At the r2SCAN+D4 level, rock-salt rubidium bromide (space group Fm-3m) shows a highest phonon at Γ with LO-TO splitting of 126 cm⁻¹ and a LO phonon at Γ of 126 cm⁻¹. In the lab, RbBr (Fm-3m) shows a zone-centre LO phonon of 127 cm⁻¹ (infrared reflectivity oscillator fit).

At the r²SCAN level, ilmenite-type nickel titanate (remark: with HSE06's ε∞) shows a highest phonon at Γ with LO-TO splitting of 799 cm⁻¹.

According to r2SCAN+D4, Ca(OH)2 (space group P-3m1) has a highest phonon at Γ with LO-TO splitting of 3815 cm⁻¹.

At the r²SCAN level, Ti2AlC MAX phase (remark: the same as without the splitting, since it is a metal in r²SCAN) shows a highest phonon at Γ with LO-TO splitting of 651 cm⁻¹.